| Compound | System | Functional | Remark | Isotropic ⁶⁷Zn hyperfine coupling [MHz] | Principal ⁶⁷Zn hyperfine value (smallest in size) [MHz] | Principal ⁶⁷Zn hyperfine value (middle in size) [MHz] | Principal ⁶⁷Zn hyperfine value (largest in size) [MHz] |
|---|---|---|---|---|---|---|---|
| a-GaZnO (Ga:Zn = 1:2) | Zn atom (neighbours O at 1.91, 2.00 and 2.09 Å; nearest metal Zn at 2.61 Å; 2.27 Å from the defect) at an O vacancy holding one H (charge 0; as H on metal; the missing O was bonded to 1 Ga and 3 Zn; nearest metals Ga at 2.0 Å, Zn at 2.0 Å, Zn at 2.3 Å, Zn at 2.4 Å and Ga at 3.6 Å) | r2SCAN | not checked against measurements; a learned potential made the glass; the isotropic part lacks core polarization; this form is never the stable one in HSE06 | 317 | 304 | 305 | 342 |